First-principles data

Ca₂Ag₂AlSn₃ (Cm), P = 0.5 GPa by r2SCAN+SOC → calculated band gap 0.00 eV
Lu₂Zr₂S₇ (Fd3̄m) by SevenNet-0 (machine-learned potential) (remark: without LO-TO splitting) → highest zone-center phonon 376 cm⁻¹